[DFT (LDA)] Nb2Au (space group I4/mcm): average DOS within approximately ±0.2 eV of the Fermi level = 0.969 states/eV per atom
[hybrid DFT (HSE06)] tetragonal LaAu2B2C (space group I4/mmm): average DOS within approximately ±0.2 eV of the Fermi level = 0.202 states/eV per atom, Voigt–Reuss–Hill shear modulus = 61.27 GPa, aggregate Young's modulus Y (VRH) = 162.0 GPa, C11 = 207.2 GPa, C12 = 135.1 GPa, C13 = 104.2 GPa